Calculations on PmAg₂Cd (space group Fm-3m) with DFT (r2SCAN) (remark: 4f moments left out) yield a total magnetic moment per atom of 0.00 μ_B/atom.
With DFT (r2SCAN), we obtain for a native Si interstitial in α-strontium metasilicate (space group C2/c) (remark: with the framework broken) a Si–host binding energy for a single guest atom of -4.06 eV.
Calculations on Ga4As3P (space group P-43m) with DFT (r2SCAN) yield a G of 50 GPa and an elastic modulus (E) of 123 GPa.
With r²SCAN+U, we obtain for a (100)-oriented Y₁₅ScMo₁₆O₄₈ surface (space group Cm) a surface energy γ of 1.67 J/m².
With hybrid DFT (HSE06), we obtain for ordered Ge₀.₅Si₀.₅S₂ (space group I-4) a computed VBM–CBM gap of 3.58 eV.
With DFT (r2SCAN), we obtain for a (010)-oriented La₅N₄F surface (space group Immm) a work function Φ of 2.20 eV.
With DFT (r2SCAN), we obtain for Sc₃Ir₄In (space group R-3m) a G of 94 GPa and an elastic modulus (E) of 241 GPa.
With r²SCAN+U, we obtain for BaTi₄O₆ (space group P4/mmm) a B0 of 175 GPa.